InGa6As4Sb3 (Cm) / DFT (PBEsol) / volume per atom 25.9 A^3/atom
SnInCa (P63/mmc, no. 194), external pressure of 2 GPa / HISS / density of electronic states g(E) within roughly 0.2 eV on either side of the Fermi level 0.239 states/eV per atom
Ni2Pd3Ba (P6/mmm, no. 191) / PET-OMat-S (machine-learned potential) / G_H 42.25 GPa / VRH Young's modulus 111.0 GPa / c11 139.3 GPa / c12 64.98 GPa / c13 80.91 GPa / c33 170.1 GPa
SnV2 (I4/mmm, no. 139) / DFT (LDA) (remark: doubtful: it includes the strain energy of another functional's geometry) / heat of formation -0.11 eV/atom
SnIn6Te10 (R-3m) / r2SCAN+D3(BJ)-ATM / volume per atom 31.5 A^3/atom
Zr6GaN (R-3) / MACE-MPA-0 (machine-learned potential) / volume per atom 19.6 A^3/atom
PtPd5Co6Fe4 (P-1, no. 2) / r2SCAN-L / computed band gap 0.00 eV
B2Al2NP3 (P3m1), -0.5% uniaxial strain along [11-20] / DFT (PBEsol) / density of electronic states g(E) within roughly 0.2 eV on either side of the Fermi level 0.146 states/eV per atom / strain energy 0.234 meV atom⁻¹ / uniaxial stress (tension positive) -1.118 GPa
MnScBr5 (C2/c, no. 15) / DFT (r2SCAN) (remark: without LO-TO splitting) / top zone-centre optical mode 258 1/cm
CoMoTa (P3m1, no. 156) / DFT (r2SCAN) / heat of formation 0.33 eV/atom
CaMnPH (P63mc), on the lattice of CaZnPH / hybrid DFT (HSE06) / largest local magnetic moment (spin contribution) 4.327 μ_B
Zn4Rh4MgLi3 (Cm, no. 8) / hybrid DFT (HSE06) / density of electronic states g(E) within roughly 0.4 eV on either side of the Fermi level 0.260 states/eV per atom
Bi3Au2 (P63/mmc, no. 194) / DFT (PBEsol) / c33 106.2 GPa / c44 8.54 GPa / Hill-averaged Poisson ratio 0.452 / polycrystalline longitudinal elastic wave velocity v_l 2.684 km/s / transverse wave speed c_T in a polycrystalline solid 0.797 km/s / Debye characteristic temperature from elastic data 90.44 K
Ir2Ti3Ta3 (R32, no. 155) / HISS / computed band gap 0.00 eV
ZnCuNiY (R3m, no. 160) / DFT (r2SCAN) / volume per atom 16.9 A^3/atom
Na3PO4 (I-42m) / DFT (PBEsol) / effective mass of electrons 0.50 m_0